* tetragonal Gd2Ir5Be2Sn [#127]: DFT (r2SCAN) ρ_calc 15.01 g cm⁻³, signed distance to the hull of all other phases (positive above) 16 meV per atom, cohesive energy per atom 6.18 eV/atom, density of states at the Fermi level 0.35 per eV per atom
* trigonal Rb3SeS2 [#157]: hybrid DFT (HSE06) calculated E_g^dir 2.49 eV
* tetragonal ThMnCuSi2 [#131]: DFT (r2SCAN) largest site-resolved magnetic moment 3.27 μ_B, saturation magnetisation μ_0M_s 0.45 T, absolute value of the spin polarization at E_F 37 %, energy gain of the FM state over the most stable alternative spin configuration 55 meV per magnetic atom
* monoclinic KNb(AsO4)2 [#15]: r2SCAN+rVV10 modulus of rigidity 23 GPa, Young modulus 54 GPa
* trigonal Cr2V3Se6 [#162]: DFT (r2SCAN) largest site-resolved magnetic moment 2.86 μ_B, saturation magnetisation μ_0M_s 0.00 T, energy gain of the FM state over the most stable alternative spin configuration -77 meV per magnetic atom
* orthorhombic Co5Ga3 [#71]: DFT (r2SCAN) (remark: the magnetic order is undecided) total magnetic moment per atom 0.7 μB per atom
* rhombohedral Fe4ZrN5 [#160]: DFT (r2SCAN) ρ_calc 5.55 g cm⁻³, signed distance to the hull of all other phases (positive above) 68 meV per atom, cohesive energy per atom 5.29 eV/atom
* Na2WBr6 [R-3]: r2SCAN+rVV10 total magnetic moment per atom 0.2 μB per atom